First-principles data

r2SCAN+rVV10 run on CH3 on N's site in free-standing monolayer h-BN finished: favored charge state with the Fermi energy at the gap centre = 0.00 e
rev-vdW-DF2//r2SCAN+rVV10 run on H2O adsorbed on a bare Si0.5Ge0.5(100) slab, p(2×2), dimers buckled, coverage 0.82 per nm², intact (remark: the same calculation in r2SCAN+rVV10 missed its lab check; one random arrangement of the alloy) finished: E_slab+ads − E_slab − E_ads,free = -0.69 eV
r2SCAN+rVV10//rev-vdW-DF2 run on the reaction CH2N* → HCN* + H* on Si-terminated tetragonal MoSi2(112) (remark: the same calculation in rev-vdW-DF2 missed its lab check; the barrier may be too low, as DFT didn't follow the whole path) finished: intrinsic activation energy of the surface step, from the adsorbed reactant = 1.38 eV
r2SCAN+rVV10 run on free-standing HfO2 slab (parent phase: monoclinic P21/c, orientation: (110), cation layers: 8), with 1 HCl taken up on each face per 38 Å² cell (remark: not checked against measurements) finished: surface formation energy (mean of both faces, relative to the crystal and free HCl at 0 K) = 0.81 J/m2, ΔE vs. bulk m-phase (P21/c) and free HCl at 0 K = 237.9 meV per cation, binding energy per adsorbed HCl relative to the pristine film (negative for favorable binding) = -2.589 eV
r2SCAN-D4//PBE0-D3(BJ) run on gas-phase reaction GaH2(vinyl) → GaH3 + C2H2 (remark: not checked against measurements) finished: one-step enthalpic barrier at 298 K = 189.3 kJ mol⁻¹
r2SCAN+rVV10 run on wurtzite GaN doped with 33.3% Sc on the cation sites, with the dopants aligned in continuous columns along the c axis, stress-free, Ga32Sc16N48 cell finished: volume per cation site = 24.47 Å3, axial ratio c/a = 1.574, mean u parameter = 0.3862
r2SCAN+rVV10 run on Si(001)-2×1 surface with a single subsurface Sb atom beneath the reactive site, otherwise clean, reaction H* + H* → H2(g) (recombinative desorption) at neighbouring atoms of two dimers in one row (Si-H and Si-H), 2.36 nm² cell (remark: not checked against measurements) finished: E_rxn to fully separated products = 2.06 eV, reaction energy to the adsorbed products, before desorption = 2.01 eV, E_des of the gaseous product = 0.05 eV
PBEsol (partly with r2SCAN force constants) + T-matrix and Boltzmann transport run on 4H-SiC (space group P63mc), interstitial Mn, 4H polytype, charge +1, no free-carrier scattering, 1e20 defects/cm³ (remark: the same calculation in r2SCAN missed its lab check on dopants that give free carriers; the defect's scattering is probably a little low) finished: average inverse relaxation time for phonon-defect scattering at 2 THz = 0.38 ns⁻¹, average inverse relaxation time for phonon-defect scattering at 3 THz = 2.1 ns⁻¹, average inverse relaxation time for phonon-defect scattering at 4 THz = 7.3 ns⁻¹, average inverse relaxation time for phonon-defect scattering at 6 THz = 46 ns⁻¹, average inverse relaxation time for phonon-defect scattering at 8 THz = 120 ns⁻¹, average inverse relaxation time for phonon-defect scattering at 12 THz = 110 ns⁻¹
harmonic transition-state theory on rev-vdW-DF2 run on acac_ad + H2O_ad → Hacac_ad + OH_ad on the (111) surface of Pt, Hacac: acetylacetone (enol), acac: acetylacetonate (remark: this method missed its lab check on barriers) finished: log10 of the forward rate constant in site⁻¹ s⁻¹ at 200 °C and unit coverages = 7.9, log10 of the forward rate constant in site⁻¹ s⁻¹ at 300 °C and unit coverages = 8.4, log10 of the forward rate constant in site⁻¹ s⁻¹ at 400 °C and unit coverages = 8.8
PBE0-D3(BJ)/SMD//B3LYP-D4 run on F⁻ attack on a Si(CH3)3-NHSiH3 cluster representing SiCN with Si–N bond rupture in aqueous medium, 3 further explicit waters, etchant at 1 mol/L, direct path with no adduct (remark: this method missed its lab check) finished: G(reactant complex) − G(separated reactants) at 25 °C = 31.1 kJ mol⁻¹, activation free energy with respect to the isolated reactants at 25 °C (Si–N scission with Si–F formation and H transfer) = 105.8 kJ mol⁻¹, Gibbs energy ΔG of the post-reactive complex relative to the reactants at infinite separation (25 °C) = 63.2 kJ mol⁻¹
harmonic transition-state theory on rev-vdW-DF2 run on cleavage of fluorine from surface-bound Al(CH3)2ClF, with Al(CH3)2Cl and F both staying adsorbed, on Al3Ta(110) terminated by aluminum (remark: this method missed its lab check on barriers; the barrier may be too low, as DFT didn't follow the whole path) finished: base-10 logarithm of the forward reaction rate constant in s⁻¹ at 200 °C = 1.7, base-10 logarithm of the forward reaction rate constant in s⁻¹ at 300 °C = 3.6, base-10 logarithm of the forward reaction rate constant in s⁻¹ at 400 °C = 4.9, log10 of the site-normalized backward rate constant in s⁻¹ at unit coverages, 300 °C = 6.3
r2SCAN+rVV10 run on tetragonal (P42/nmc) ZrO2 with Ti on 6.25% of the cation sites, clamped to the polar phase's (001) plane at 0% biaxial strain, in its own lowest orientation, one quasi-random Zr30Ti2O64 cell finished: mean atomic charge of Ti from Bader analysis = 2.34 e, mean atomic charge of Zr from Bader analysis = 2.69 e, mean atomic charge of O from Bader analysis = -1.34 e
HSE06 on r2SCAN geometries run on non-crystalline InGaZnO4 formed by cooling at 3 kelvin per picosecond, O atom (bonded to 1 In and 2 Ga; 3.04 Å from the defect) at an O vacancy (charge 0; the missing O was bonded to 3 In; nearest metals In at 1.7 Å, In at 2.1 Å, In at 2.4 Å, Ga at 2.9 Å and Ga at 3.5 Å) (remark: such values missed their lab check; a learned potential made the glass) finished: ¹⁷O NMR quadrupolar coupling parameter C_Q = 2.62 MHz
r2SCAN+rVV10 run on Al self-adatom at a close-packed step on Al(100) finished: relative energy of the lower-edge step site (terrace = 0) = -0.321 eV
HSE06 on r2SCAN geometries run on In-Ga-O in the amorphous phase (In:Ga at. ratio 1:5), O atom (neighbours Ga at 1.85 Å (which has 4 O), Ga at 1.85 Å (4 O), In at 2.13 Å (4 O); 2.86 Å from the defect) at an O vacancy (charge +1; the missing O was bonded to 1 In and 2 Ga; nearest metals Ga at 1.8 Å, In at 2.0 Å, Ga at 2.5 Å, Ga at 3.4 Å and Ga at 3.5 Å) (remark: a learned potential made the glass) finished: s-channel spin population in the atom's projector augmented-wave sphere = 0.010 electrons, p spin population ρp inside the atom's PAW sphere = 0.057 electrons
r2SCAN+rVV10 run on clean molybdenum (110) surface, reaction C6H5* + H2 → C6H6 + H* at a full inhibitor layer of benzenethiol (bound by PhSH → C6H5* + S* + ½ H2; 2.0 per nm²), 1.54 nm² cell (remark: this method missed its lab check on layers' densities and losses) finished: energy of the adsorbed products relative to the separated reactants = -1.82 eV, ΔE, separated reactants → separated products = 0.65 eV, product desorption energy = 2.48 eV
r2SCAN+rVV10 run on slab model of the orthorhombic Pca21 Hf0.5Zr0.5O2 (111) surface (free-standing, 2 cation layers), polar axis c, Hf and Zr in alternate planes, with 4 H2O taken up on each face per 45 Å² cell (remark: not checked against measurements) finished: interlayer spacing between cation layers 1 and 2 (numbered from the positively polarized surface) = 2.989 Å
r2SCAN (VASP) run on Au (space group Fm-3m), Au vacancy at the intrinsic stacking fault on (111), relative to its site in the bulk (remark: not checked against measurements) finished: relative energy of the site with local hexagonal stacking at a distance of 1.2 Å from the middle of the fault = 0.058 eV, site energy ΔE in a cubic (ABC) stacking environment, 3.6 Å from the central plane of the planar defect = 0.024 eV, site energy ΔE in a cubic (ABC) stacking environment, 6.0 Å from the central plane of the planar defect = 0.006 eV, site energy ΔE in a cubic (ABC) stacking environment, 10.7 Å from the central plane of the planar defect = 0.000 eV
r2SCAN meta-GGA run on excess Zn atom in non-crystalline Al2SiO5, charge +2, mean over cells (remark: a learned potential made the glass) finished: Bader charge on the zinc (Zn) atom at the migration transition state = 1.34 e, saddle-point net spin moment for migration = 0 μ_B, first-neighbor distance of Zn at the saddle point for migration = 1.91 Å, elastic strain energy of the glass network at the migration transition state = 2.70 eV
scalar-relativistic MP2 run on pair of neutral Ru and W atoms in vacuum, lowest electronic state found, head-on collision, by centre-of-mass energy (remark: not checked against measurements; lacks spin-orbit coupling, which matters here; far from CCSD(T), as second order isn't enough) finished: minimum interatomic separation R_min in a collision at 1 eV = 1.567 Å, minimum interatomic separation R_min in a collision at 3 eV = 1.541 Å, minimum interatomic separation R_min in a collision at 10 eV = 1.472 Å, minimum interatomic separation R_min in a collision at 30 eV = 1.344 Å
r2SCAN with semicore states run on a-InGaZnO (In:Ga:Zn = 2:1:3), In atom (bonded to 6 O at 2.17 to 2.38 Å), defect-free, quenched sample 2 (remark: such values missed their lab check, which had only other elements; a learned potential made the glass) finished: ¹¹⁵In NQCC (C_Q) = 158 MHz
LC-ωPBE-D3(BJ)/SMD//B3LYP-D4 run on aqueous cleavage of the Zn-O bond of Zn(OH)(H2O)2-OIn(OH)2(H2O) (a cluster model of an oxide of In, Ga, Zn or Sn, such as IGZO or ITO) by acid hydrolysis with H3O⁺, 3 further explicit waters, etchant at 1 mol/L, hydrolysis (remark: this method missed its lab check; the metal has fewer neighbors than in many solids, so may react far more easily than its film; the metal may hold too few waters; ωB97M-V's barriers on metals are below measured ones; forms with a further bridge, which can be much lower, were left out) finished: activation free energy at 25 °C (largest rise from the reactants or any earlier minimum) = 29.6 kJ mol⁻¹, log10 of the pseudo-first-order Eyring rate constant per bond in s⁻¹ at 25 °C and 1 mol/L etchant = 7.6
HISS + transition-state theory with a kT/h prefactor run on near-interfacial V_O in an amorphous Al2O3/InGa3Zn2O8 bilayer, both layers amorphous, 0.8 Å into the amorphous InGa3Zn2O8 from interface 2, total charge +2, reaction: H in the O vacancy + H on a nearby anion → the vacancy + H2 (remark: one path at one site in one model; the reactants have a lower arrangement; not checked against measurements) finished: base-10 logarithm of the zero-point-corrected forward rate in s⁻¹ at 125 °C = 5.5, base-10 logarithm of the zero-point-corrected forward rate in s⁻¹ at 400 °C = 8.8
transition-state theory on optB88-vdW//r2SCAN+rVV10 run on clean tungsten (110) surface, reaction Mo(NtBu)2(NMe2)2 → Mo(NtBu)(NMe2)2* + NtBu* (Mo(NtBu)2(NMe2)2 = bis(tert-butylimido)bis(dimethylamido)molybdenum) at a full inhibitor layer of acetic acid (bound by AcOH → C2H3O2* + ½ H2; 7.4 per nm²), less one molecule per cell,, 1.48 nm² cell, gas at 10 Pa (remark: not checked against measurements; a surface atom is drawn up, over an unknown barrier; from a constrained structure, not a true saddle; the inhibitors move aside, over an unknown barrier; with estimated vibrations) finished: log10 of the rate constant from the adsorbed state in s⁻¹ at 250 °C = -70.7
transition-state theory on HSE06-D3(BJ)//r2SCAN+rVV10 run on stepped Si(001)-(2×1) with nonrebonded SB steps, H-terminated except at the reaction site, reaction SiH2Cl2(g) → SiHCl2* + H* (dissociative adsorption) at two neighbouring atoms of a step's edge (bare Si and bare Si), 4.73 nm² cell (remark: r2SCAN+rVV10 missed its lab check on barriers; a spin crossing wasn't calculated) finished: log10 of the rate in s⁻¹ per unoccupied site for gas-phase reactant at 1 Torr crossing the barrier at 400 °C = 2.7, log10 of the rate in s⁻¹ per unoccupied site for gas-phase reactant at 1 Torr crossing the barrier at 600 °C = 2.5, log10 of the rate in s⁻¹ per unoccupied site for gas-phase reactant at 1 Torr crossing the barrier at 800 °C = 2.4, log10 of the rate in s⁻¹ per unoccupied site for gas-phase reactant at 1 Torr crossing the barrier at 1000 °C = 2.4, lg(k/s⁻¹), adsorbed state → TS, at 400 °C = 10.0, lg(k/s⁻¹), adsorbed state → TS, at 600 °C = 10.4
r2SCAN+rVV10 run on SiO2(101) (α-cristobalite, 4.9 single silanols/nm²), band of the Si-O stretch of O bonded to Hf and Si (mixed with the antisymmetric Hf-O stretch of O bonded to Hf and Si; the lower in wavenumber of 2 such; one mode per cell) at the reacting site after the step Hf-O-H* + SiCl4 → Hf-O-SiCl3* + HCl (earlier: HfCl4 binds at O-H and loses Cl as HCl, then H2O replaces the grafted group's Cl with OH, releasing HCl (three times)), 1.6 nm² cell (remark: such values missed their lab check in r2SCAN+rVV10; the product may have lower forms) finished: ν̃_harm = 999 cm-1, harmonic wavenumber with deuterium substituted for hydrogen = 999 cm-1
r2SCAN meta-GGA run on a-InGaZnO (In:Ga:Zn = 1:1:4), O atom (bonded to 2 In and 2 Zn; 3.69 Å from the defect) at interstitial H (charge -1; as a hydroxyl; nearest metals Zn at 2.2 Å, Zn at 2.3 Å, In at 2.5 Å, Zn at 2.7 Å and Zn at 2.9 Å) (remark: such values missed their lab check; a learned potential made the glass; metals trap two of the electrons, and in HSE06 such forms are almost never as stable as charge +1; includes a lasting rearrangement of the glass) finished: ¹⁷O NMR quadrupolar coupling parameter C_Q = 3.14 MHz, quadrupole asymmetry parameter η = 0.81
r2SCAN+rVV10 run on Cu2O(100) with 5.6 bridging OH/nm² (model of native copper oxide), reaction Ru(tmm)(CO)3 → Ru(tmm)(CO)2* + CO (Ru(tmm)(CO)3 = tricarbonyl(trimethylenemethane)ruthenium) at a full inhibitor layer of butylphosphonic acid (bound by BuPO3H2 + OH* → PC4H10O3* + H2O; 5.6 per nm²), less one molecule per cell,, 1.43 nm² cell (remark: not checked against measurements; a structure isn't fully relaxed; a surface atom is drawn up, over an unknown barrier; from a constrained structure, not a true saddle; the reference layer relaxed to a lower form) finished: TS energy relative to separated reactants = 2.93 eV, reaction barrier from the adsorbed state = 3.56 eV, ΔETS, inhibited minus uninhibited surface, each at its best site = 2.47 eV
HSE06-D3(BJ)//r2SCAN+rVV10 with a ωB97M-V cluster correction run on amorphous Si3N4 with 4.3 NH2 and 4.3 NH per nm², etch step (*N)3SiF + HF(g) + H2O(g) → (*N)2SiF2 + *NH + H2O(g) (HF breaking the Si-N back bond, with H2O as the proton's relay), at the Si that starts bonded to F at 1.61, N at 1.74, N at 1.74 and N at 1.75 Å, whose 1.74 Å bond breaks, 1.16 nm² cell (remark: not checked against measurements; one patch of a glass that a learned potential made; one site of one small amorphous model; the surface is metastable, as it has a lower form) finished: energy change on co-adsorbing the two unreacted molecules (negative means bound) = -1.18 eV
DFT (PBEsol) run on Al vacancy on the Al-terminated (103) surface of D0_22 Al3Nb, ideal cut, lowest-energy termination (remark: not checked against measurements; uses lower magnetic states in which it wasn't relaxed; this ideal face wouldn't be stable in equilibrium) finished: effective formation energy at 300 °C relative to the stoichiometric bulk crystal = 0.23 eV
r2SCAN+rVV10 run on CoCp(CO)2 adsorbed on bare TiN(100), coverage 0.86 per nm², intact (remark: partly dissociated, with a bond stretched by over 18%) finished: adsorption-induced deformation energy of the surface = 0.87 eV, adsorbate deformation energy = 3.97 eV, interaction energy of the deformed adsorbate and surface = -6.64 eV, non-local dispersion part of the adsorption energy = -0.72 eV
r2SCAN-D4//ωB97X-D3(BJ) run on the gas-phase ion-pair formation e⁻ + GeH3(tBu) → GeH3⁻ + tBu⁺ + e⁻ (remark: not checked against measurements) finished: Eth (thermochemical, 0 K) = 7.83 eV